{"compound": "LiNiP₂O₇", "space_group": "C2, #5", "system": "biaxial ε_∥ = +0.8%, (100) plane", "method": "HSEsol", "calculated band gap [eV]": 1.4}